Calculated properties

| Compound | Symmetry | Functional | Remark | Result |
|---|---|---|---|---|
| intermetallic Rh2TaGa | I4/mmm, tetragonal | r²SCAN | - | particle elongation (Gibbs–Wulff construction) 1; Wulff shape flatness 1.03; Wulff-averaged surface energy 2.05 J/m^2; formation energy E_f of 5 nm NPs -0.468 eV/atom; Wulff shape sphericity Ψ 0.91 |
| NiAs-type BiRh | P63/mmc, hexagonal | r²SCAN+rVV10 | with most of the surface rearranged | particle elongation (Gibbs–Wulff construction) 1.21; Wulff shape flatness 1; area fraction of the dominant facet family in the Wulff shape 76 %; Wulff-averaged surface energy 1.06 J/m^2; formation energy E_f of 5 nm NPs -0.023 eV/atom; Wulff shape sphericity Ψ 0.93 |